Computed values

Crystal	System	Method	Remark	Shortest bond length Mo-Cl [Å]	Longest bond length Mo-Cl [Å]	Shortest bond length Mo-Ta (to the surface) [Å]	Longest bond length Mo-Ta (to the surface) [Å]	Height above the adsorbate-free surface's top heavy atom [Å]
clean Ta(110) surface	Mo atom (bonded to 5 Cl, and to 4 Ta of the surface) of intact adsorbed MoCl5, adsorbate coverage of 0.81 per nm²	r2SCAN+rVV10	at best metastable, as a reacted form is lower	2.37	2.57	2.62	2.97	2.0